With MACE-MPA-0 (machine-learned potential), we obtain for WCo<sub>2</sub>Si<sub>2</sub> [I4/mmm, No. 139] (remark: without LO-TO splitting) an ω<sub>max</sub>(Γ) of 537 cm⁻¹.

With PET-OMat-S (machine-learned potential), we obtain for CoAsO4 [Imma] (remark: without LO-TO splitting) an ω<sub>max</sub>(Γ) of 658 cm⁻¹.

With SevenNet-l3i5 (machine-learned potential), we obtain for Sc3Zr2Co2 [C2/m] (remark: without LO-TO splitting) an ω<sub>max</sub>(Γ) of 196 cm⁻¹.

Calculations on TaPd5Zn4 [P4/mmm] with DFT-PBEsol (remark: without LO-TO splitting) yield an ω<sub>max</sub>(Γ) of 216 cm⁻¹.

With SevenNet-l3i5 (machine-learned potential), we obtain for Ni<sub>2</sub>Ca<sub>2</sub>Ge [C2/c, No. 15] (remark: without LO-TO splitting) an ω<sub>max</sub>(Γ) of 236 cm⁻¹.

Calculations on Cs<sub>3</sub>F<sub>2</sub>Cl [P-3m1, No. 164] with SevenNet-l3i5 (machine-learned potential) (remark: without LO-TO splitting) yield an ω<sub>max</sub>(Γ) of 176 cm⁻¹.

With MACE-MPA-0 (machine-learned potential), we obtain for AlGa<sub>3</sub>Sc<sub>2</sub>N<sub>6</sub> [C2/m, No. 12] (remark: without LO-TO splitting) an ω<sub>max</sub>(Γ) of 623 cm⁻¹.

Calculations on Nb2W3Mo4 [P-3m1] with PET-OMat-S (machine-learned potential) (remark: without LO-TO splitting) yield an ω<sub>max</sub>(Γ) of 246 cm⁻¹.

With PET-OMat-S (machine-learned potential), we obtain for NiPd<sub>2</sub>Te<sub>4</sub> [C2/m, No. 12] (remark: without LO-TO splitting) an ω<sub>max</sub>(Γ) of 163 cm⁻¹.

Calculations on ordered Rb0.8K0.2F [I4/mmm] with SevenNet-l3i5+D3(BJ) (machine-learned potential) (remark: without LO-TO splitting) yield an ω<sub>max</sub>(Γ) of 253 cm⁻¹.

Calculations on SnScSr [P4/nmm, No. 129] with PET-OMAD-S (machine-learned potential) (remark: without LO-TO splitting) yield an ω<sub>max</sub>(Γ) of 205 cm⁻¹.

With EAM (force field), we obtain for AlCoTa<sub>4</sub> [P4/mcc, No. 124] (remark: without LO-TO splitting) an ω<sub>max</sub>(Γ) of 386 cm⁻¹.

With DFT-PBEsol, we obtain for SrOsO3 [C2/m] (remark: without LO-TO splitting) an ω<sub>max</sub>(Γ) of 770 cm⁻¹.

Calculations on Pb<sub>6</sub>Se<sub>5</sub>Te [P-3m1, No. 164] with DFT-PBEsol (remark: without LO-TO splitting) yield an ω<sub>max</sub>(Γ) of 144 cm⁻¹.

Calculations on AlGa<sub>3</sub>SeTe<sub>5</sub> [Cm, No. 8] with PET-OMAD-S (machine-learned potential) (remark: without LO-TO splitting) yield an ω<sub>max</sub>(Γ) of 347 cm⁻¹.

With MACE-MPA-0 (machine-learned potential), we obtain for VNbN<sub>2</sub> [Imm2, No. 44] (remark: without LO-TO splitting) an ω<sub>max</sub>(Γ) of 530 cm⁻¹.

With MACE-MPA-0 (machine-learned potential), we obtain for Co2MoSi3 [R3m] (remark: without LO-TO splitting) an ω<sub>max</sub>(Γ) of 331 cm⁻¹.

Calculations on AuCoF6 [P-1] with rVV10 (remark: without LO-TO splitting) yield an ω<sub>max</sub>(Γ) of 643 cm⁻¹.

Calculations on In<sub>3</sub>AgAu<sub>2</sub>YCa<sub>2</sub> [Amm2, No. 38] with MACE-MPA-0 (machine-learned potential) (remark: without LO-TO splitting) yield an ω<sub>max</sub>(Γ) of 161 cm⁻¹.

Calculations on Au<sub>6</sub>Ca<sub>2</sub>Sb [P-3m1, No. 164] with DFT-PBEsol (remark: without LO-TO splitting) yield an ω<sub>max</sub>(Γ) of 181 cm⁻¹.

With EAM (force field), we obtain for TaPd3 [Pmmn] (remark: without LO-TO splitting) an ω<sub>max</sub>(Γ) of 201 cm⁻¹.

With r2SCAN+D3(BJ), we obtain for VZrSe<sub>4</sub> [P2/m, No. 10] (remark: without LO-TO splitting) an ω<sub>max</sub>(Γ) of 265 cm⁻¹.

With PET-MAD-S 1.6 (machine-learned potential), we obtain for HfScN [P3m1, No. 156] (remark: without LO-TO splitting) an ω<sub>max</sub>(Γ) of 466 cm⁻¹.

With SevenNet-0 (machine-learned potential), we obtain for Pd3NiSb8 [R-3] (remark: without LO-TO splitting) an ω<sub>max</sub>(Γ) of 159 cm⁻¹.

With PET-MAD-S 1.6 (machine-learned potential), we obtain for Ti<sub>2</sub>CSb [P6<sub>3</sub>/mmc, No. 194] (remark: without LO-TO splitting) an ω<sub>max</sub>(Γ) of 573 cm⁻¹.

Calculations on Cu<sub>6</sub>Ag [R-3, No. 148] with EAM (force field) (remark: without LO-TO splitting) yield an ω<sub>max</sub>(Γ) of 228 cm⁻¹.

With PET-MAD-S 1.6 (machine-learned potential), we obtain for FrAt [Pm-3m, No. 221] (remark: without LO-TO splitting) an ω<sub>max</sub>(Γ) of 32 cm⁻¹.

Calculations on LiZrRhPb [F-43m] with DFT-PBEsol (remark: without LO-TO splitting) yield an ω<sub>max</sub>(Γ) of 370 cm⁻¹.

With PET-OMat-S (machine-learned potential), we obtain for CaZnAsH [R-3m] (remark: without LO-TO splitting) an ω<sub>max</sub>(Γ) of 1252 cm⁻¹.

With DFT-PBEsol, we obtain for Ga<sub>3</sub>InCu [P2<sub>1</sub>/m, No. 11] (remark: without LO-TO splitting) an ω<sub>max</sub>(Γ) of 211 cm⁻¹.

With DFT-PBEsol, we obtain for Cu<sub>3</sub>Pt<sub>2</sub>Co<sub>2</sub> [C2/m, No. 12] (remark: without LO-TO splitting) an ω<sub>max</sub>(Γ) of 260 cm⁻¹.

Calculations on Co<sub>2</sub>La<sub>2</sub>Mg [P4/mbm, No. 127] with PET-OMat-S (machine-learned potential) (remark: without LO-TO splitting) yield an ω<sub>max</sub>(Γ) of 230 cm⁻¹.